Within HSE, a neutral vacancy on the F sublattice in lithium calcium gallium fluoride (LiCaGaF6) [P312] (27 atoms/cell) is found to have a calculated widest gap near the Fermi level of 5.013 eV, a calculated gap between filled and empty levels of 1.920 eV, a net spin moment of the cell of 1 μB and a largest spin moment on one atom of 0.167 μB. Within HSE, Se substituting for O in SrCu2O2 [I41/amd] (1 in 20) is found to have a substitution energy of 2.12 eV.